Computed values

Q: What does r²SCAN on r²SCAN+rVV10 geometries give for a t-Hf<sub>0.5</sub>Zr<sub>0.5</sub>O<sub>2</sub> (101) slab in vacuum (P42/nmc, 6 cation layers) (indexed on a 3.6 × 3.6 × 5.2 Å cell, Hf and Zr in alternate planes, bare, doped with 2 Gd for Hf and 1 O vacancy per 45 Å² cell, dopants in the outermost cation layer) (remark: the same calculation in r2SCAN+rVV10 missed its lab check; the doped film is only metastable; the doped film is only metastable with the dopants in the middle)?
A: The segregation energy from the film's middle (negative if favorable) is -0.704 eV per Gd.